First-principles data

Calculations on Cu2Co3Mn3O16 in Cm with r2SCAN+U yield a nearest neighbours (Co–O) of 1.80 Å, a nearest neighbours (Mn–O) of 1.86 Å and a nearest neighbours (Cu–O) of 1.87 Å.

With r²SCAN, we obtain for Na₂SHBr in #11 a quadrupole coupling size (S) of 32.0 MHz, a highest NQR line (S) of 16.0 MHz, a field gradient Vzz (Br) of -1.92 ×10²¹ V/m², a field gradient's asymmetry (Br) of 0.38, a quadrupole coupling size (Br) of 14.3 MHz and a highest NQR line (Br) of 7.33 MHz.

Calculations on MnRaSbF in #129 with r2SCAN+rVV10 yield a distance to the next valence band of its spin of 0.00 eV.

Calculations on Na3UV2S6 in C2/m with r²SCAN yield an electron mass (along a) of 3.1 m_e, an electron mass (along b) of 4.3 m_e and an electron mass (normal to the ab plane) of 8.6 m_e.

Calculations on Mn2RuSn in I-4m2 with r²SCAN yield a shear modulus of 71.4 GPa, a Young's modulus of 182 GPa, a Poisson ratio of 0.28, a density of 8.87 g/cm³, a hydrostatic bulk modulus of 135 GPa and a universal anisotropy index of 0.71.

With r²SCAN, we obtain for HfNbFeSi2 in C2/m an elastic constant (C46) of 4.0 GPa.

Calculations on Na2In2Te3S in C2 with r2SCAN+rVV10 yield a formation energy of -0.8 eV per atom.

With r2SCAN+U, we obtain for La2MoO5 in I4/m a largest spin moment within a sphere of 0.38 μB.